Computed values

## bond-breaking step CH3C(C)NCCH2* → CH3CC* + CH2CN* on η2-CuAl(001) (b < c < a) terminated in Al/Cu
rev-vdW-DF2 results
C-N bond length in the transition state (breaking bond): 3.02 angstrom
modulus of the imaginary harmonic frequency of the transition structure on a rigid slab: 129 cm⁻¹
net Bader charge on the adsorbate in the activated complex: -3.08 e
ZPVE correction to the forward barrier height: -0.12 eV